First-principles data

Compound  Case  Functional  Remark  ICOHP(Cl-Ge), mean for added Cl bonded to 1 Ge [eV]  Mean BO(Cl–Ge) by ICOBI, added Cl bonded to 1 Ge
Ge(110) with one H on every top Ge atom after H→Cl exchange of 0.7 per nm²  surface unit cell of 1.36 nm²  r²SCAN+rVV10  from a provisional projection  -5.76  0.82